First-principles data

Formula; Space group; Theory; Lowest optical phonon at the zone centre (negative if imaginary) [cm⁻¹]
HfCrP; P-62m; PET-OMat-S (machine-learned potential); 106.7
TiIrAu; C2/m, monoclinic; PET-OMAD-S (machine-learned potential); 53.00